{"formula": "K on Zr's site in amorphous ZrB2", "case": "mean over sites", "xc": "PBEsol on r²SCAN geometries", "remark": "not checked against measurements; a learned potential made the glass; only 2 sites gave a value; sites were chosen for an easy hop of the host's atom", "activation barrier for a jump into an adjacent vacant Zr site [eV]": 0.38, "activation energy of the vacancy hop relative to that of Zr itself (difference in barriers minus vacancy binding) [eV]": -1.94}